InCl, sheet by DFT-PBEsol => ionisation energy 5.20 eV
GeSb2SeTe3, two-dimensional structure, in-plane ε_xx = ε_yy = +4% by HSE06@PBE (remark: doubtful) => ionisation energy 5.04 eV
W2Se3Te, two-dimensional structure by PBE0@PBE (remark: doubtful) => ionisation energy 5.73 eV
SnGeSeTe, two-dimensional structure by HSE06@PBE (remark: doubtful) => ionisation energy 4.31 eV
MoSTe, two-dimensional structure by DFT-PBEsol (remark: doubtful) => ionisation energy 4.53 eV
BiSb3Se2Te4, two-dimensional structure by HSE06@PBE => ionisation energy 5.16 eV
BiSbSe3, two-dimensional structure by DFT (r2SCAN) (remark: doubtful) => ionisation energy 5.84 eV
InCl3, sheet by PW91 => ionisation energy 8.25 eV
In2PBr, two-dimensional structure, in-plane ε_xx = ε_yy = -1.2% by DFT-PBEsol (remark: doubtful: the k-points may have missed a band edge, or a crossing of bands) => ionisation energy 5.42 eV
WMoS4, two-dimensional structure by DFT-PBEsol => ionisation energy 5.86 eV
Mg2ClBr3, two-dimensional structure by DFT-PBEsol => ionisation energy 7.32 eV
KBiCl4, two-dimensional structure by DFT-PBEsol => ionisation energy 7.40 eV
AlGa2Sb3Se9, two-dimensional structure by DFT (r2SCAN) (remark: doubtful) => ionisation energy 5.73 eV
W2S3Se, sheet, +3% biaxial strain in its plane by TPSS (remark: doubtful) => ionisation energy 5.28 eV
SnO, sheet, -0.5% biaxial strain in its plane by DFT-PBE => ionisation energy 5.22 eV
Bi2Te2S, two-dimensional structure by PBE+rVV10L => ionisation energy 5.51 eV
Cd2PCl, sheet, +2.4% uniaxial strain in its plane, at right angles to a shortest lattice vector by PBE+D3 (remark: doubtful) => ionisation energy 4.43 eV
PbSnI6, two-dimensional structure by DFT (LDA) => ionisation energy 6.34 eV
CoCrCl6, two-dimensional structure, uniaxially strained by +1% along a shortest lattice vector by DFT (LDA) => ionisation energy 6.37 eV
BiScSe2Te, two-dimensional structure by hybrid DFT (HSE06) => ionisation energy 6.23 eV
As2STe2, two-dimensional structure by DFT-PBEsol (remark: doubtful) => ionisation energy 5.81 eV
In4TeSSe2, two-dimensional structure by PBE+D3(BJ) (remark: doubtful) => ionisation energy 5.67 eV
InGaSe2, two-dimensional structure by revPBE (remark: doubtful) => ionisation energy 5.64 eV
CrOI, two-dimensional structure by DFT (r2SCAN) (remark: not the ground state) => ionisation energy 5.30 eV